We ran MACE-MPA-0 (machine-learned potential) on trigonal CNVW (space group P3m1, trigonal) (uniaxially strained by +0.8% along [1-100]) and found that its V/N is 10 Å³ per atom.
We ran DFT-PBEsol on monoclinic Li3NbS2Se2 (space group Cc, monoclinic) (67% unlike-species pairs, Cc ordering) (remark: doubtful) and found that its hole conductivity effective mass (directional harmonic mean) is 1.880 m₀.